* tetragonal HfSiO₄ (I4₁/amd, no. 141), O vacancy, total spin moment of 0 μB in the 0 charge state and 1 μB in the -1 charge state: HSE (remark: one charge is never the lowest (negative U); such values missed their lab check) 0 K emission peak width (FWHM) for capture of a VBM hole by the -1 charge state 0.53 eV